DFT results

Hf5TiN6 (space group P-6m2) by HSE06 -> electronic density of states near the Fermi level (within about 0.4 eV) 0.189 states/eV per atom
Hf2TlC MAX phase by HSE06 -> electronic density of states near the Fermi level (within about 0.4 eV) 0.213 states/eV per atom
ZrMnIr (space group C2/m) by r²SCAN -> electronic density of states near the Fermi level (within about 0.4 eV) 0.783 states/eV per atom, spin polarisation near the Fermi level -0.01 %, largest on-site spin moment 3.022 Bohr magnetons
Sc4FeRh3 (space group I4/mmm), neutral rhodium vacancy defect (Vac_Rh) (site 1 of 2), supercell of 32 atoms by HSE06 -> electronic density of states near the Fermi level (within about 0.4 eV) 0.348 states/eV per atom
Zr6C3N2 (space group C2/m), neutral C vacancy (site 1 of 2), 33-atom cell by r²SCAN -> electronic density of states near the Fermi level (within about 0.4 eV) 0.359 states/eV per atom
Ir2CoNiAl4 (space group P4/mmm), silver atom occupying a nickel lattice site (Ag_Ni), 1 out of 4 by HSEsol -> electronic density of states near the Fermi level (within about 0.4 eV) 0.205 states/eV per atom, spin polarisation near the Fermi level 30.02 %, total magnetization of the cell 4.33 Bohr magnetons, largest on-site spin moment 1.418 Bohr magnetons
Sr2Ga2Al (space group C2/m), copper atom occupying a gallium lattice site (Cu_Ga) (9-fold site), 1 out of 12 by PBEsol -> electronic density of states near the Fermi level (within about 0.4 eV) 0.526 states/eV per atom
Bi2Te3-type In2Te3 (space group R-3m), scandium atom occupying an indium lattice site (Sc_In), 1 out of 14 by rVV10 -> electronic density of states near the Fermi level (within about 0.4 eV) 0.395 states/eV per atom
BaCa3Pd8 (space group P3m1), neutral Pd vacancy (site 1 of 4), 36-atom cell by HSE06 -> electronic density of states near the Fermi level (within about 0.4 eV) 0.243 states/eV per atom
Ba2Au3Zn4Sn (space group C222), neutral antisite zinc on the gold sublattice (Zn_Au) (4-fold site), supercell of 30 atoms by optPBE-vdW -> electronic density of states near the Fermi level (within about 0.4 eV) 0.494 states/eV per atom
YPdTl (space group P31m) by r²SCAN -> electronic density of states near the Fermi level (within about 0.4 eV) 0.588 states/eV per atom
Ti6RhCu (space group Fmmm), silver atom occupying a copper lattice site (Ag_Cu), 1 out of 4 by PBEsol -> electronic density of states near the Fermi level (within about 0.4 eV) 1.043 states/eV per atom
ScRh2Pt (space group P4/mmm) by LDA+SOC -> electronic density of states near the Fermi level (within about 0.4 eV) 0.903 states/eV per atom
Cu2Ni5 (space group C2/m) by LDA -> electronic density of states near the Fermi level (within about 0.4 eV) 1.492 states/eV per atom, spin polarisation near the Fermi level -41.97 %, largest on-site spin moment 0.464 Bohr magnetons
Cu2GeTe3 (space group Cc), bismuth atom occupying a germanium lattice site (Bi_Ge), 1 out of 6 by BLYP -> electronic density of states near the Fermi level (within about 0.4 eV) 0.315 states/eV per atom
Ca5Ga3 (space group Fmmm), barium atom occupying a calcium lattice site (Ba_Ca) (4-fold site), 1 out of 20 by PBEsol -> electronic density of states near the Fermi level (within about 0.4 eV) 0.832 states/eV per atom